| Crystal | Symmetry | System | Theory | Result |
|---|---|---|---|---|
| CrPdP | - | (10-10) film, about 11 Å thick, with W for the outermost Cr | DFT (PBEsol) | electronic density of states near the Fermi level (within about 0.2 eV) 0.599 states/eV per atom; spin polarization P close to the Fermi level 20.74 %; maximum local spin moment 2.853 μB |
| EuC$_2$ | #139 | (100) surface, 3.8 Å thick film | SCAN+rVV10 | electronic density of states near the Fermi level (within about 0.2 eV) 2.780 states/eV per atom; spin polarization P close to the Fermi level 99.70 %; maximum local spin moment 6.565 μB |
| La4As2TeS | Imma | (110) surface, 15.3 Å film | BLYP | electronic density of states near the Fermi level (within about 0.2 eV) 0.493 states/eV per atom |
| Al$_2$CoY | #63 | - | r2SCAN+rVV10+SOC | electronic density of states near the Fermi level (within about 0.2 eV) 0.719 states/eV per atom |